Formula  Space group  System  Method  Remark  Density of states within about 0.4 eV of the Fermi level [states/eV per atom]
AlCuIrMg  F-43m  neutral vacant Al site, calculated in a cell of 32 atoms  HSE06  doubtful  0.230
AsGeLa4S2  P2/m  neutral antisite As on the S sublattice (site 1 of 2), calculated in a cell of 32 atoms  LDA  -  0.265
BiGaSb2Te6  P1  Te-site As (site 2 of 6), 1-in-18 replacement  r²SCAN+rVV10  doubtful: the cells may differ in a second way, such as a distortion that only some of them made, so their differences needn't come from the stated change  0.244
LaRu4Y  F-43m  -  HSE06  -  0.653
ordered Hf0.75Ti0.25Mo2  P-4m2  -  r²SCAN  -  0.560
AlIrW6  Pm-3  -  GGA-PBEsol  -  0.757
C2NbTaTi2  P3m1  Ta-site Hf (site 1 of 2), dopant: Hf, 25%  optB88-vdW  -  0.779
Ni3Sr2  Cmce  (110) surface plane, 6.7 Å thick layer  HSE12  -  0.422
Ta2Pd9Zn  P4/mmm  W substituting for Ta, 1 in 8  BEEF-vdW  -  0.618
In3SbSe2  I4/mmm  neutral vacant Sb site, calculated in a cell of 30 atoms  MS-PBEl  -  0.286
GaMgRh  P31m  neutral vacant Ga site, calculated in a cell of 27 atoms  r²SCAN  -  0.390
shandite-type Pb2Pd3Se2  -  Pb-site Sb (6-fold site), 1-in-8 replacement  LDA  -  0.369
Cu2O3Sr  Cmmm  O-site F (3-fold site), dopant: F, 8.33%  vdW-DF-cx  -  0.308
Hf6CO2  P-31m  -  vdW-DF3-opt1  -  0.732
AlCoHfRu  Imm2  -  vdW-DF3-opt1  -  0.234
Ta2Se  P4/nmm  B substituting for Se, 1 in 8  HSE06  -  0.336